According to PBEsol, Mg2HgZnS4 in I-42m has a calculated electronic band gap of 1.69 eV.
At the PBEsol level, Al_Pb (site 1 of 5) in Pb5Sn2S5Se2 in Cm (1 in 15) shows a calculated energy separation between the highest filled and lowest empty states of 0.000 eV.